{"compound": "hydroxylated monoclinic ZrO2(-111), with 4.5 bridging OH per nm²", "system": "Hf atom (in C10H10ClHf; bonded to Cl and 10 C, and to O of the surface) of reacted HfCp2Cl2 (split into C10H10ClHf (on O) and Cl (on Zr)), coverage 0.75 per nm²", "method": "r2SCAN+rVV10", "remark": "other products may be lower", "d_Hf-Cl [Å]": 2.43, "shortest Hf–C bond [Å]": 2.47, "longest Hf–C bond [Å]": 2.54, "d(Hf–O_surf) [Å]": 2.01, "height z (z = 0 at the top heavy atom of the adsorbate-free surface) [Å]": 2.8}